DFT results

- RbHg2InTe4 [I222]: HSE06 calculated widest gap near the Fermi level 2.023 eV, calculated gap between filled and empty levels 2.023 eV
- Pb6SeTe5 [Pmmm]: vdW-DF-cx calculated widest gap near the Fermi level 0.488 eV, calculated gap between filled and empty levels 0.488 eV